Calculated properties

Calculations on a (001) film of Ba<sub>2</sub>Ga<sub>2</sub>Pd (slab thickness of about 11 Å, indexed in the ordered cell, Ga atoms nearest the surface replaced with Al) with r2SCAN yield a N(E) within ~0.2 eV of E<sub>F</sub> of 0.746 states/eV per atom.

With r2SCAN, we obtain for tetragonal In<sub>3</sub>Zn<sub>2</sub> in P4/mbm a N(E) within ~0.2 eV of E<sub>F</sub> of 0.388 states/eV per atom.

Calculations on the tetragonal Au<sub>4</sub>RuSc<sub>5</sub>(1 1 0) surface in P4/mmm (slab thickness = 9.3 Å) with r2SCAN+SOC yield a N(E) within ~0.2 eV of E<sub>F</sub> of 0.694 states/eV per atom.

Calculations on the (100) surface of LaCuAlSi2 in I-4m2 (4.1 Å film) with PBEsol (remark: doubtful) yield a N(E) within ~0.2 eV of E<sub>F</sub> of 0.721 states/eV per atom.

Calculations on the monoclinic Pt<sub>3</sub>Si(1 1 0) surface (slab thickness = 4.5 Å) with HISS yield a N(E) within ~0.2 eV of E<sub>F</sub> of 0.328 states/eV per atom.

Calculations on the tetragonal Au<sub>3</sub>CaY<sub>2</sub>(1 1 0) surface in P4/mmm (slab thickness = 10.1 Å) with r2SCAN yield a N(E) within ~0.2 eV of E<sub>F</sub> of 0.667 states/eV per atom.

With PBEsol+SOC, we obtain for the rhombohedral AsLa<sub>2</sub>Te(11-20) surface in R-3m (slab thickness = 11.0 Å) a N(E) within ~0.2 eV of E<sub>F</sub> of 0.479 states/eV per atom.

Calculations on the hexagonal Al<sub>3</sub>CoSc<sub>3</sub>Sn<sub>2</sub>(10-10) surface in P-62m (slab thickness = 18.0 Å) with LDA yield a N(E) within ~0.2 eV of E<sub>F</sub> of 0.432 states/eV per atom.

With PBEsol, we obtain for the orthorhombic Ca<sub>3</sub>FeN<sub>3</sub>(0 1 0) surface in Cmcm (slab thickness = 9.9 Å) a N(E) within ~0.2 eV of E<sub>F</sub> of 0.448 states/eV per atom, a spin polarization ratio near the Fermi energy of 28.56 % and a largest atomic spin magnetic moment of 2.138 μB.

With r2SCAN, we obtain for the orthorhombic Ge<sub>3</sub>LaY(0 0 1) surface in Cmcm (slab thickness = 6.0 Å) (remark: doubtful) a N(E) within ~0.2 eV of E<sub>F</sub> of 0.604 states/eV per atom.

With HSE06, we obtain for the tetragonal Hf<sub>2</sub>IrMn(1 1 0) surface in P4/mmm (slab thickness = 6.7 Å) a N(E) within ~0.2 eV of E<sub>F</sub> of 0.495 states/eV per atom, a spin polarization ratio near the Fermi energy of -24.24 % and a largest atomic spin magnetic moment of 3.935 μB.

With HSE06, we obtain for the (110) surface of NbRuNiAl in F-43m (10.7 Å film) a N(E) within ~0.2 eV of E<sub>F</sub> of 0.580 states/eV per atom.

With HSE06, we obtain for the trigonal AlSiTa(0001) surface in P3<sub>2</sub>12 (slab thickness = 9.0 Å) a N(E) within ~0.2 eV of E<sub>F</sub> of 0.341 states/eV per atom.

Calculations on the tetragonal GeHfV(1 0 0) surface in P4/nmm (slab thickness = 3.7 Å) with r2SCAN yield a N(E) within ~0.2 eV of E<sub>F</sub> of 1.057 states/eV per atom.

With r2SCAN+SOC, we obtain for the (10-11) surface of MgAg3In3 in R-3 (12.7 Å film) a N(E) within ~0.2 eV of E<sub>F</sub> of 0.349 states/eV per atom.

With HSE06, we obtain for tetragonal BaIn<sub>2</sub>PtRh in P4/nmm a N(E) within ~0.2 eV of E<sub>F</sub> of 0.383 states/eV per atom.

Calculations on the hexagonal Cu<sub>5</sub>In(10-10) surface in P-62m (slab thickness = 11.9 Å) with LDA (remark: doubtful) yield a N(E) within ~0.2 eV of E<sub>F</sub> of 0.413 states/eV per atom.

Calculations on SrCo2Sb2 in I4/mmm with PBEsol yield a N(E) within ~0.2 eV of E<sub>F</sub> of 0.580 states/eV per atom, a spin polarization ratio near the Fermi energy of 5.06 % and a largest atomic spin magnetic moment of 0.776 μB.

With r2SCAN, we obtain for the tetragonal ordered Ba<sub>0.5</sub>Ca<sub>0.5</sub>(1 0 0) surface in P4/nmm (slab thickness = 7.0 Å) a N(E) within ~0.2 eV of E<sub>F</sub> of 1.395 states/eV per atom.

With GAM, we obtain for the tetragonal CuNb<sub>5</sub>(1 1 0) surface in P4/mmm (slab thickness = 7.0 Å) a N(E) within ~0.2 eV of E<sub>F</sub> of 1.277 states/eV per atom.

With PBEsol, we obtain for the (10-10) surface of Zr3Ir2RhGa3 in P-62m (12.4 Å film) a N(E) within ~0.2 eV of E<sub>F</sub> of 0.592 states/eV per atom.

With PBEsol, we obtain for the (100) surface of NbFeNi2 in I4/mmm (7.2 Å film) a N(E) within ~0.2 eV of E<sub>F</sub> of 0.976 states/eV per atom, a spin polarization ratio near the Fermi energy of -28.52 % and a largest atomic spin magnetic moment of 2.794 μB.

With PBEsol, we obtain for the monoclinic Al<sub>7</sub>Ga<sub>5</sub>(1 0 0) surface in C2/m (slab thickness = 19.7 Å) (remark: doubtful) a N(E) within ~0.2 eV of E<sub>F</sub> of 0.389 states/eV per atom.

With r2SCAN, we obtain for the orthorhombic Rh<sub>3</sub>Ta<sub>2</sub>(0 1 0) surface in Fdd2 (slab thickness = 13.1 Å) a N(E) within ~0.2 eV of E<sub>F</sub> of 0.837 states/eV per atom.

Calculations on the monoclinic Ag<sub>2</sub>Au<sub>8</sub>Sc(1 0 0) surface in C2/m (slab thickness = 7.1 Å) with HSE06 (remark: doubtful) yield a N(E) within ~0.2 eV of E<sub>F</sub> of 0.295 states/eV per atom.

With HSE06, we obtain for the (110) surface of B2 ScPt in Pm-3m (11.5 Å film) a N(E) within ~0.2 eV of E<sub>F</sub> of 0.436 states/eV per atom.

Calculations on tetragonal N<sub>4</sub>NbZr<sub>4</sub> in I4/m with HSEsol yield a N(E) within ~0.2 eV of E<sub>F</sub> of 0.249 states/eV per atom.

Calculations on tetragonal AlCo<sub>3</sub>Pt<sub>2</sub> in P4/mmm with r2SCAN yield a N(E) within ~0.2 eV of E<sub>F</sub> of 0.513 states/eV per atom, a spin polarization ratio near the Fermi energy of -39.46 % and a largest atomic spin magnetic moment of 2.211 μB.

Calculations on the tetragonal CrN<sub>5</sub>Ti<sub>2</sub>Zr<sub>2</sub>(1 1 0) surface in I4/mmm (slab thickness = 8.7 Å) with r2SCAN+rVV10 yield a N(E) within ~0.2 eV of E<sub>F</sub> of 0.357 states/eV per atom, a spin polarization ratio near the Fermi energy of -7.61 % and a largest atomic spin magnetic moment of 3.198 μB.

With EV93, we obtain for the hexagonal CuLaMg(10-10) surface in P-62m (slab thickness = 6.6 Å) a N(E) within ~0.2 eV of E<sub>F</sub> of 0.877 states/eV per atom.

With HSE06, we obtain for the cubic Cu<sub>2</sub>LiSi(1 1 0) surface in Fm-3m (slab thickness = 4.0 Å) (remark: doubtful) a N(E) within ~0.2 eV of E<sub>F</sub> of 0.206 states/eV per atom.

Calculations on tetragonal Cu<sub>2</sub>Hf<sub>3</sub>Ru in P4/mmm with r2SCAN-L yield a N(E) within ~0.2 eV of E<sub>F</sub> of 0.956 states/eV per atom.